{"formula": "aqueous reaction between the F⁻ anion and Si(OH)3-CH2SiH3 (a cluster analogue of SiC or SiCO) that breaks the Si–C linkage", "case": "6 additional explicit water molecules, 1 M etchant, associative mechanism", "xc": "ωB97M-V/SMD//B3LYP-D4", "remark": "this method missed its lab check", "gas-phase electronic part of the Gibbs energy barrier at 25 °C [kJ/mol]": 133.8, "continuum solvation part of the Gibbs energy barrier at 25 °C [kJ/mol]": 13.4, "zero-point part of the Gibbs energy barrier at 25 °C [kJ/mol]": -13.9, "thermal enthalpy part of the Gibbs energy barrier at 25 °C [kJ/mol]": 2.5, "entropic (-TΔS) part of the Gibbs energy barrier at 25 °C [kJ/mol]": -3.7}
{"formula": "the aqueous cleavage of the Si-Si bond of SiH-Si under the dimer of a nine-atom cage cut from Si(100) and capped with H (a cluster model of silicon) by OH⁻", "case": "3 further explicit waters, etchant at 1 mol/L, associative path", "xc": "ωB97M-V/SMD//B3LYP-D4", "remark": "this method missed its lab check", "gas-phase electronic part of the Gibbs energy barrier at 25 °C [kJ/mol]": -105.7, "continuum solvation part of the Gibbs energy barrier at 25 °C [kJ/mol]": 84.5, "zero-point part of the Gibbs energy barrier at 25 °C [kJ/mol]": 11.8, "thermal enthalpy part of the Gibbs energy barrier at 25 °C [kJ/mol]": -2.4, "entropic (-TΔS) part of the Gibbs energy barrier at 25 °C [kJ/mol]": 61.1}
{"formula": "Si–O bond cleavage in SiH(OH)2–OSiH3 (HSQ cluster model) by HF in aqueous solution", "case": "3 additional explicit water molecules, 1 M etchant, associative mechanism", "xc": "ωB97M-V/SMD//B3LYP-D4", "remark": "this method missed its lab check", "gas-phase electronic part of the Gibbs energy barrier at 25 °C [kJ/mol]": 21.8, "continuum solvation part of the Gibbs energy barrier at 25 °C [kJ/mol]": -26.5, "zero-point part of the Gibbs energy barrier at 25 °C [kJ/mol]": 7.1, "thermal enthalpy part of the Gibbs energy barrier at 25 °C [kJ/mol]": -1.5, "entropic (-TΔS) part of the Gibbs energy barrier at 25 °C [kJ/mol]": 53.1}
{"formula": "aqueous cleavage of the Ga-O bond of [Ga(OH)3-OSi(OH)3]⁻ (a cluster model of a silicate of Ga) by water", "case": "neat H₂O, hydrolytic route, 3 added explicit H₂O", "xc": "ωB97M-V/SMD//B3LYP-D4", "remark": "this method missed its lab check; the metal has fewer neighbors than in many solids, so may react far more easily than its film; the metal may hold too few waters; ωB97M-V's barriers on metals are below measured ones; forms with a further bridge, which can be much lower, were left out", "gas-phase electronic part of the Gibbs energy barrier at 25 °C [kJ/mol]": 105.4, "continuum solvation part of the Gibbs energy barrier at 25 °C [kJ/mol]": -28.1, "zero-point part of the Gibbs energy barrier at 25 °C [kJ/mol]": -6.1, "thermal enthalpy part of the Gibbs energy barrier at 25 °C [kJ/mol]": -1.7, "entropic (-TΔS) part of the Gibbs energy barrier at 25 °C [kJ/mol]": 3.2}
{"formula": "the aqueous oxidation of the Ge-Ge bond of GeH(GeH3)(SiH3)-GeH3 (a cluster model of SiGe) by HO2⁻", "case": "3 further explicit waters, etchant at 1 mol/L, one-step oxidation", "xc": "ωB97M-V/SMD//B3LYP-D4", "remark": "this method missed its lab check; probably too high, as this functional overestimates saddles with a long O-O bond; ωB97M-V's barriers for Ge and SiGe are far above those from measured etch rates", "gas-phase electronic part of the Gibbs energy barrier at 25 °C [kJ/mol]": -5.0, "continuum solvation part of the Gibbs energy barrier at 25 °C [kJ/mol]": 70.7, "zero-point part of the Gibbs energy barrier at 25 °C [kJ/mol]": 3.2, "thermal enthalpy part of the Gibbs energy barrier at 25 °C [kJ/mol]": 1.2, "entropic (-TΔS) part of the Gibbs energy barrier at 25 °C [kJ/mol]": 52.3}
{"formula": "peracetic acid oxidation of the Si-H bond of SiF3-H in water", "case": "3 more waters included explicitly, 1 mol dm⁻³ etchant, oxidation proceeds stepwise", "xc": "ωB97M-V/SMD//B3LYP-D4", "remark": "this method missed its lab check; B3LYP-D4 and ωB97M-V disagree, so the saddle may be misplaced; probably too high, as this functional overestimates saddles with a long O-O bond", "gas-phase electronic part of the Gibbs energy barrier at 25 °C [kJ/mol]": 48.4, "continuum solvation part of the Gibbs energy barrier at 25 °C [kJ/mol]": -27.0, "zero-point part of the Gibbs energy barrier at 25 °C [kJ/mol]": 0.9, "thermal enthalpy part of the Gibbs energy barrier at 25 °C [kJ/mol]": -0.8, "entropic (-TΔS) part of the Gibbs energy barrier at 25 °C [kJ/mol]": 52.7}
{"formula": "the aqueous oxidation of the Si-Si bond of Si(SiH3)(OH)2-SiH3 (a cluster model of silicon) by H2O2 with NH3", "case": "3 further explicit waters, etchant at 1 mol/L, its parts already together, multistep oxidation", "xc": "ωB97M-V/SMD//B3LYP-D4", "remark": "this method missed its lab check", "gas-phase electronic part of the Gibbs energy barrier at 25 °C [kJ/mol]": -30.7, "continuum solvation part of the Gibbs energy barrier at 25 °C [kJ/mol]": 7.6, "zero-point part of the Gibbs energy barrier at 25 °C [kJ/mol]": 13.9, "thermal enthalpy part of the Gibbs energy barrier at 25 °C [kJ/mol]": -3.0, "entropic (-TΔS) part of the Gibbs energy barrier at 25 °C [kJ/mol]": 62.7}
{"formula": "Si–N bond cleavage by OH⁻ at Si(OH)2-NH in the Si(OH)2NH(SiH2NH)3 ring (silicon nitride cluster model) in aqueous solution", "case": "3 additional explicit water molecules, 1 M etchant, associative mechanism", "xc": "ωB97M-V/SMD//B3LYP-D4", "remark": "this method missed its lab check; ωB97M-V's Si-N barriers are far below those from measured etch rates", "gas-phase electronic part of the Gibbs energy barrier at 25 °C [kJ/mol]": 87.7, "continuum solvation part of the Gibbs energy barrier at 25 °C [kJ/mol]": -34.7, "zero-point part of the Gibbs energy barrier at 25 °C [kJ/mol]": 5.2, "thermal enthalpy part of the Gibbs energy barrier at 25 °C [kJ/mol]": -4.4, "entropic (-TΔS) part of the Gibbs energy barrier at 25 °C [kJ/mol]": 11.7}
{"formula": "aqueous cleavage of the Hf-N bond of Hf(NH2)3-NHHf(NH2)3 (a cluster model of a nitrogen-rich nitride of Hf) by H3PO4", "case": "3 extra explicit H2O, [etchant] = 1 M, incoming ligand coordinates to the metal first", "xc": "ωB97M-V/SMD//B3LYP-D4", "remark": "this method missed its lab check; another path, with a much lower barrier, may be taken instead; the metal has fewer neighbors than in many solids, so may react far more easily than its film; the metal may hold too few waters; ωB97M-V's barriers on metals are below measured ones; forms with a further bridge, which can be much lower, were left out", "gas-phase electronic part of the Gibbs energy barrier at 25 °C [kJ/mol]": 126.2, "continuum solvation part of the Gibbs energy barrier at 25 °C [kJ/mol]": -39.0, "zero-point part of the Gibbs energy barrier at 25 °C [kJ/mol]": -11.6, "thermal enthalpy part of the Gibbs energy barrier at 25 °C [kJ/mol]": -0.8, "entropic (-TΔS) part of the Gibbs energy barrier at 25 °C [kJ/mol]": 1.9}
{"formula": "the aqueous cleavage of the Si-N bond of Si(NH2)(OH)2-N(SiH3)2 (a cluster model of silicon nitride) by HF", "case": "3 further explicit waters, etchant at 1 mol/L, associative path", "xc": "ωB97M-V/SMD//B3LYP-D4", "remark": "this method missed its lab check; probably overstates the barrier, as another protonated group would leave first; a lower path may exist; ωB97M-V's Si-N barriers are far below those from measured etch rates", "gas-phase electronic part of the Gibbs energy barrier at 25 °C [kJ/mol]": 61.6, "continuum solvation part of the Gibbs energy barrier at 25 °C [kJ/mol]": 8.1, "zero-point part of the Gibbs energy barrier at 25 °C [kJ/mol]": -2.8, "thermal enthalpy part of the Gibbs energy barrier at 25 °C [kJ/mol]": -5.4, "entropic (-TΔS) part of the Gibbs energy barrier at 25 °C [kJ/mol]": 14.6}
{"formula": "aqueous cleavage of the Ge-Si bond of GeH-Si at a corner of a ten-atom cage cut from silicon and capped with H, as on a (111) face, with Si elsewhere (a cluster model of SiGe) by HF", "case": "direct reaction in 1 M etchant without forming an adduct, 3 extra explicit solvent waters", "xc": "ωB97M-V/SMD//B3LYP-D4", "remark": "this method missed its lab check; ωB97M-V's barriers for Ge and SiGe are far above those from measured etch rates", "gas-phase electronic part of the Gibbs energy barrier at 25 °C [kJ/mol]": 197.7, "continuum solvation part of the Gibbs energy barrier at 25 °C [kJ/mol]": -57.3, "zero-point part of the Gibbs energy barrier at 25 °C [kJ/mol]": -3.8, "thermal enthalpy part of the Gibbs energy barrier at 25 °C [kJ/mol]": 4.5, "entropic (-TΔS) part of the Gibbs energy barrier at 25 °C [kJ/mol]": 42.9}
{"formula": "the aqueous cleavage of the Si-O bond of Si(OH)F2-OSiH3 (a cluster model of SiO2) by HF", "case": "3 further explicit waters, etchant at 1 mol/L, associative path", "xc": "ωB97M-V/SMD//B3LYP-D4", "remark": "this method missed its lab check", "gas-phase electronic part of the Gibbs energy barrier at 25 °C [kJ/mol]": -9.0, "continuum solvation part of the Gibbs energy barrier at 25 °C [kJ/mol]": -11.7, "zero-point part of the Gibbs energy barrier at 25 °C [kJ/mol]": 4.5, "thermal enthalpy part of the Gibbs energy barrier at 25 °C [kJ/mol]": -1.1, "entropic (-TΔS) part of the Gibbs energy barrier at 25 °C [kJ/mol]": 52.4}
{"formula": "aqueous cleavage of the Si-O bond of Si(OH)3-OH by HO2⁻ (keeping its O-O bond)", "case": "3 additional explicit water molecules, 1 M etchant, associative mechanism", "xc": "ωB97M-V/SMD//B3LYP-D4", "remark": "this method missed its lab check", "gas-phase electronic part of the Gibbs energy barrier at 25 °C [kJ/mol]": 72.6, "continuum solvation part of the Gibbs energy barrier at 25 °C [kJ/mol]": -5.7, "zero-point part of the Gibbs energy barrier at 25 °C [kJ/mol]": -7.8, "thermal enthalpy part of the Gibbs energy barrier at 25 °C [kJ/mol]": -0.2, "entropic (-TΔS) part of the Gibbs energy barrier at 25 °C [kJ/mol]": 0.5}
{"formula": "reaction of HF with Ge(OH)2F–OSiH3 (model compound for oxidized SiGe) that cleaves the Ge–O linkage in aqueous solution", "case": "3 additional explicit water molecules, 1 M etchant, associative mechanism", "xc": "ωB97M-V/SMD//B3LYP-D4", "remark": "this method missed its lab check", "gas-phase electronic part of the Gibbs energy barrier at 25 °C [kJ/mol]": -19.7, "continuum solvation part of the Gibbs energy barrier at 25 °C [kJ/mol]": 47.9, "zero-point part of the Gibbs energy barrier at 25 °C [kJ/mol]": -2.3, "thermal enthalpy part of the Gibbs energy barrier at 25 °C [kJ/mol]": -2.4, "entropic (-TΔS) part of the Gibbs energy barrier at 25 °C [kJ/mol]": 4.7}
{"formula": "the aqueous cleavage of the Zn-O bond of Zn(OH)(H2O)2-OZn(OH)(H2O)2 (a cluster model of an oxide of In, Ga, Zn or Sn, such as IGZO or ITO) by HCl", "case": "3 further explicit waters, etchant at 1 mol/L, its parts already together, a path on which the metal first binds the new group", "xc": "ωB97M-V/SMD//B3LYP-D4", "remark": "this method missed its lab check; the metal has fewer neighbors than in many solids, so may react far more easily than its film; the metal may hold too few waters; ωB97M-V's barriers on metals are below measured ones; forms with a further bridge, which can be much lower, were left out", "gas-phase electronic part of the Gibbs energy barrier at 25 °C [kJ/mol]": 30.5, "continuum solvation part of the Gibbs energy barrier at 25 °C [kJ/mol]": 20.9, "zero-point part of the Gibbs energy barrier at 25 °C [kJ/mol]": -4.6, "thermal enthalpy part of the Gibbs energy barrier at 25 °C [kJ/mol]": -0.6, "entropic (-TΔS) part of the Gibbs energy barrier at 25 °C [kJ/mol]": -1.6}
{"formula": "aqueous cleavage of the Si-Si bond of SiH(OH)-SiH2 in the ring SiH(OH)(SiH2)4 (a cluster model of amorphous silicon) by F⁻", "case": "3 additional explicit water molecules, 1 M etchant, associative mechanism", "xc": "ωB97M-V/SMD//B3LYP-D4", "remark": "this method missed its lab check", "gas-phase electronic part of the Gibbs energy barrier at 25 °C [kJ/mol]": -144.5, "continuum solvation part of the Gibbs energy barrier at 25 °C [kJ/mol]": 109.6, "zero-point part of the Gibbs energy barrier at 25 °C [kJ/mol]": 10.6, "thermal enthalpy part of the Gibbs energy barrier at 25 °C [kJ/mol]": -3.3, "entropic (-TΔS) part of the Gibbs energy barrier at 25 °C [kJ/mol]": 64.0}
{"formula": "aqueous oxidation of the Si-Si bond of Si(SiH3)(OH)2-SiH3 (a cluster model of silicon) by peracetic acid with HF", "case": "3 extra explicit H2O, preassociated etchant at 1 mol/L, multistep oxidation", "xc": "ωB97M-V/SMD//B3LYP-D4", "remark": "this method missed its lab check", "gas-phase electronic part of the Gibbs energy barrier at 25 °C [kJ/mol]": 7.8, "continuum solvation part of the Gibbs energy barrier at 25 °C [kJ/mol]": 6.8, "zero-point part of the Gibbs energy barrier at 25 °C [kJ/mol]": 5.6, "thermal enthalpy part of the Gibbs energy barrier at 25 °C [kJ/mol]": -4.1, "entropic (-TΔS) part of the Gibbs energy barrier at 25 °C [kJ/mol]": 63.1}
{"formula": "the aqueous cleavage of the Si-Si bond of SiHF2-SiH3 (a cluster model of silicon) by HF2⁻", "case": "3 further explicit waters, etchant at 1 mol/L, associative path", "xc": "ωB97M-V/SMD//B3LYP-D4", "remark": "this method missed its lab check", "gas-phase electronic part of the Gibbs energy barrier at 25 °C [kJ/mol]": 132.8, "continuum solvation part of the Gibbs energy barrier at 25 °C [kJ/mol]": -75.8, "zero-point part of the Gibbs energy barrier at 25 °C [kJ/mol]": 0.4, "thermal enthalpy part of the Gibbs energy barrier at 25 °C [kJ/mol]": -4.2, "entropic (-TΔS) part of the Gibbs energy barrier at 25 °C [kJ/mol]": 9.0}
{"formula": "aqueous-phase scission of the silicon–oxygen bond in Si(OH)2F-OSiH3 (a molecular model for SiO2) by HF", "case": "3 additional explicit water molecules, 1 M etchant, associative mechanism", "xc": "ωB97M-V/SMD//B3LYP-D4", "remark": "this method missed its lab check", "gas-phase electronic part of the Gibbs energy barrier at 25 °C [kJ/mol]": 16.9, "continuum solvation part of the Gibbs energy barrier at 25 °C [kJ/mol]": -38.3, "zero-point part of the Gibbs energy barrier at 25 °C [kJ/mol]": 8.4, "thermal enthalpy part of the Gibbs energy barrier at 25 °C [kJ/mol]": -2.6, "entropic (-TΔS) part of the Gibbs energy barrier at 25 °C [kJ/mol]": 56.6}
{"formula": "aqueous cleavage of the In-O bond of In(OH)2(H2O)-OSn(OH)3 (a cluster model of an oxide of In, Ga, Zn or Sn, such as IGZO or ITO) by HF with H3O⁺", "case": "3 more waters included explicitly, 1 mol dm⁻³ etchant with its components already associated, metal first takes up the new ligand", "xc": "ωB97M-V/SMD//B3LYP-D4", "remark": "this method missed its lab check; the metal has fewer neighbors than in many solids, so may react far more easily than its film; the metal may hold too few waters; ωB97M-V's barriers on metals are below measured ones; forms with a further bridge, which can be much lower, were left out", "gas-phase electronic part of the Gibbs energy barrier at 25 °C [kJ/mol]": 81.6, "continuum solvation part of the Gibbs energy barrier at 25 °C [kJ/mol]": -19.5, "zero-point part of the Gibbs energy barrier at 25 °C [kJ/mol]": -7.5, "thermal enthalpy part of the Gibbs energy barrier at 25 °C [kJ/mol]": -2.6, "entropic (-TΔS) part of the Gibbs energy barrier at 25 °C [kJ/mol]": 4.9}
{"formula": "Ge-H bond cleavage in Ge(SiH3)2(OH)-H (SiGe cluster model) by aqueous OH⁻", "case": "3 additional explicit water molecules, 1 M etchant, associative mechanism", "xc": "ωB97M-V/SMD//B3LYP-D4", "remark": "this method missed its lab check; rough, as its top isn't a saddle; ωB97M-V's barriers for Ge and SiGe are far above those from measured etch rates", "gas-phase electronic part of the Gibbs energy barrier at 25 °C [kJ/mol]": -5.6, "continuum solvation part of the Gibbs energy barrier at 25 °C [kJ/mol]": 39.2, "zero-point part of the Gibbs energy barrier at 25 °C [kJ/mol]": 5.2, "thermal enthalpy part of the Gibbs energy barrier at 25 °C [kJ/mol]": -3.4, "entropic (-TΔS) part of the Gibbs energy barrier at 25 °C [kJ/mol]": 61.7}
{"formula": "hydrolytic cleavage of the silicon–germanium bond of the SiGe model compound SiH2(GeH3)-GeH3 facilitated by aqueous H3PO4", "case": "direct reaction in 1 M etchant without forming an adduct, 3 extra explicit solvent waters", "xc": "ωB97M-V/SMD//B3LYP-D4", "remark": "this method missed its lab check; ωB97M-V's barriers for Ge and SiGe are far above those from measured etch rates", "gas-phase electronic part of the Gibbs energy barrier at 25 °C [kJ/mol]": 141.5, "continuum solvation part of the Gibbs energy barrier at 25 °C [kJ/mol]": -53.8, "zero-point part of the Gibbs energy barrier at 25 °C [kJ/mol]": -7.2, "thermal enthalpy part of the Gibbs energy barrier at 25 °C [kJ/mol]": 0.9, "entropic (-TΔS) part of the Gibbs energy barrier at 25 °C [kJ/mol]": 51.8}
{"formula": "Si-Si bond scission (Si cluster model: Si(SiH3)(OH)2-SiH3, etchant: 2 × HF, solvent: water)", "case": "extra explicit H2O: 3, etchant: 1 mol/L, preassociated, mechanism: associative", "xc": "ωB97M-V/SMD//B3LYP-D4", "remark": "this method missed its lab check", "gas-phase electronic part of the Gibbs energy barrier at 25 °C [kJ/mol]": 25.8, "continuum solvation part of the Gibbs energy barrier at 25 °C [kJ/mol]": -9.8, "zero-point part of the Gibbs energy barrier at 25 °C [kJ/mol]": 5.2, "thermal enthalpy part of the Gibbs energy barrier at 25 °C [kJ/mol]": -1.6, "entropic (-TΔS) part of the Gibbs energy barrier at 25 °C [kJ/mol]": 55.0}
{"formula": "the aqueous oxidation of the Si-Si bond of Si(SiH3)2(OH)-SiH3 (a cluster model of silicon) by peracetic acid", "case": "3 further explicit waters, etchant at 1 mol/L, multistep oxidation", "xc": "ωB97M-V/SMD//B3LYP-D4", "remark": "this method missed its lab check", "gas-phase electronic part of the Gibbs energy barrier at 25 °C [kJ/mol]": 21.4, "continuum solvation part of the Gibbs energy barrier at 25 °C [kJ/mol]": 2.2, "zero-point part of the Gibbs energy barrier at 25 °C [kJ/mol]": 4.4, "thermal enthalpy part of the Gibbs energy barrier at 25 °C [kJ/mol]": -2.8, "entropic (-TΔS) part of the Gibbs energy barrier at 25 °C [kJ/mol]": 62.0}
{"formula": "aqueous cleavage of the Zn-O bond of Zn(OH)(H2O)2-OSn(OH)3 (a cluster model of an oxide of In, Ga, Zn or Sn, such as IGZO or ITO) by acid hydrolysis with H3O⁺", "case": "explicit solvation by 3 extra waters, 1 molar etchant, hydrolytic mechanism", "xc": "ωB97M-V/SMD//B3LYP-D4", "remark": "this method missed its lab check; a structure keeps a stray imaginary mode; the metal has fewer neighbors than in many solids, so may react far more easily than its film; the metal may hold too few waters; ωB97M-V's barriers on metals are below measured ones; forms with a further bridge, which can be much lower, were left out", "gas-phase electronic part of the Gibbs energy barrier at 25 °C [kJ/mol]": 20.0, "continuum solvation part of the Gibbs energy barrier at 25 °C [kJ/mol]": -0.2, "zero-point part of the Gibbs energy barrier at 25 °C [kJ/mol]": 7.2, "thermal enthalpy part of the Gibbs energy barrier at 25 °C [kJ/mol]": -7.4, "entropic (-TΔS) part of the Gibbs energy barrier at 25 °C [kJ/mol]": 15.7}
{"formula": "aqueous cleavage of the Si-O bond of Si(OH)-O at a corner of the prism Si6O9, on the edge between its two triangles, whose other corners bear H (a cluster model of SiO2) by HF with H3O⁺", "case": "extra explicit H2O: 3, etchant: 1 mol/L, preassociated, mechanism: associative", "xc": "ωB97M-V/SMD//B3LYP-D4", "remark": "this method missed its lab check", "gas-phase electronic part of the Gibbs energy barrier at 25 °C [kJ/mol]": 8.6, "continuum solvation part of the Gibbs energy barrier at 25 °C [kJ/mol]": -6.5, "zero-point part of the Gibbs energy barrier at 25 °C [kJ/mol]": 9.0, "thermal enthalpy part of the Gibbs energy barrier at 25 °C [kJ/mol]": -0.5, "entropic (-TΔS) part of the Gibbs energy barrier at 25 °C [kJ/mol]": 58.7}
{"formula": "aqueous Si-N scission with OH⁻ as the etching species (Si(OH)3-N(CH3)2 cluster for SiCN)", "case": "3 additional explicit water molecules, 1 M etchant, associative mechanism", "xc": "ωB97M-V/SMD//B3LYP-D4", "remark": "this method missed its lab check; ωB97M-V's Si-N barriers are far below those from measured etch rates", "gas-phase electronic part of the Gibbs energy barrier at 25 °C [kJ/mol]": 31.8, "continuum solvation part of the Gibbs energy barrier at 25 °C [kJ/mol]": 10.3, "zero-point part of the Gibbs energy barrier at 25 °C [kJ/mol]": -1.4, "thermal enthalpy part of the Gibbs energy barrier at 25 °C [kJ/mol]": -5.5, "entropic (-TΔS) part of the Gibbs energy barrier at 25 °C [kJ/mol]": 13.0}
{"formula": "aqueous cleavage of the Si-Si bond of SiH(OH)-SiH2 in the ring SiH(OH)(SiH2)4 (a cluster model of amorphous silicon) by OH⁻", "case": "direct reaction in 1 M etchant without forming an adduct, 3 extra explicit solvent waters", "xc": "ωB97M-V/SMD//B3LYP-D4", "remark": "this method missed its lab check; a lower path may exist", "gas-phase electronic part of the Gibbs energy barrier at 25 °C [kJ/mol]": 90.7, "continuum solvation part of the Gibbs energy barrier at 25 °C [kJ/mol]": -11.9, "zero-point part of the Gibbs energy barrier at 25 °C [kJ/mol]": -5.9, "thermal enthalpy part of the Gibbs energy barrier at 25 °C [kJ/mol]": -2.7, "entropic (-TΔS) part of the Gibbs energy barrier at 25 °C [kJ/mol]": 5.1}
{"formula": "the aqueous cleavage of the Si-N bond of Si(NH2)2F-NHSiH3 (a cluster model of silicon nitride) by H2SO4", "case": "3 further explicit waters, etchant at 1 mol/L, its parts already together, associative path", "xc": "ωB97M-V/SMD//B3LYP-D4", "remark": "this method missed its lab check; probably overstates the barrier, as another protonated group would leave first; ωB97M-V's Si-N barriers are far below those from measured etch rates", "gas-phase electronic part of the Gibbs energy barrier at 25 °C [kJ/mol]": 13.7, "continuum solvation part of the Gibbs energy barrier at 25 °C [kJ/mol]": 37.5, "zero-point part of the Gibbs energy barrier at 25 °C [kJ/mol]": -10.5, "thermal enthalpy part of the Gibbs energy barrier at 25 °C [kJ/mol]": 2.4, "entropic (-TΔS) part of the Gibbs energy barrier at 25 °C [kJ/mol]": -6.6}
{"formula": "Ge–H bond rupture by F⁻(aq) in the Ge model cluster GeH(GeH3)2–H", "case": "1 further explicit water, etchant at 1 mol/L, direct path with no adduct", "xc": "ωB97M-V/SMD//B3LYP-D4", "remark": "this method missed its lab check; with so few waters the separated reactants lie too high, so the etchant seems too reactive; ωB97M-V's barriers for Ge and SiGe are far above those from measured etch rates", "gas-phase electronic part of the Gibbs energy barrier at 25 °C [kJ/mol]": 56.9, "continuum solvation part of the Gibbs energy barrier at 25 °C [kJ/mol]": 58.4, "zero-point part of the Gibbs energy barrier at 25 °C [kJ/mol]": -3.2, "thermal enthalpy part of the Gibbs energy barrier at 25 °C [kJ/mol]": 3.9, "entropic (-TΔS) part of the Gibbs energy barrier at 25 °C [kJ/mol]": 33.4}
{"formula": "the aqueous cleavage of the Sn-O bond of Sn(OH)3-OSn(OH)3 (a cluster model of SnO2) by OH⁻", "case": "4 further explicit waters, etchant at 1 mol/L, hydrolysis", "xc": "ωB97M-V/SMD//B3LYP-D4", "remark": "this method missed its lab check; the metal has fewer neighbors than in many solids, so may react far more easily than its film; the metal may hold too few waters; ωB97M-V's barriers on metals are below measured ones; forms with a further bridge, which can be much lower, were left out", "gas-phase electronic part of the Gibbs energy barrier at 25 °C [kJ/mol]": 39.7, "continuum solvation part of the Gibbs energy barrier at 25 °C [kJ/mol]": 1.9, "zero-point part of the Gibbs energy barrier at 25 °C [kJ/mol]": -0.7, "thermal enthalpy part of the Gibbs energy barrier at 25 °C [kJ/mol]": -3.2, "entropic (-TΔS) part of the Gibbs energy barrier at 25 °C [kJ/mol]": 6.3}
{"formula": "Si-Si bond cleavage in Si(SiH3)2F-SiH3 (a cluster model of silicon) by HF in aqueous solution", "case": "3 additional explicit water molecules, 1 M etchant, associative mechanism", "xc": "ωB97M-V/SMD//B3LYP-D4", "remark": "this method missed its lab check; the vibrations don't confirm a saddle", "gas-phase electronic part of the Gibbs energy barrier at 25 °C [kJ/mol]": 97.3, "continuum solvation part of the Gibbs energy barrier at 25 °C [kJ/mol]": -52.9, "zero-point part of the Gibbs energy barrier at 25 °C [kJ/mol]": -0.1, "thermal enthalpy part of the Gibbs energy barrier at 25 °C [kJ/mol]": 3.2, "entropic (-TΔS) part of the Gibbs energy barrier at 25 °C [kJ/mol]": 42.3}